Crystal	Symmetry	Method	ER of the wire-grid polarizer (WGP) at 193 nm [dB]	Wire grid polarizer transmission (193 nm) [%]
Ba$_3$Nb$_6$O$_{26}$Si$_4$	P$\bar{6}$2m, #189	Meep, on r2SCAN with the gap of HSE06	26.9	28
H$_2$N$_{12}$Ni$_3$Sc$_{12}$	Immm, #71	Meep, on r2SCAN	34.0	25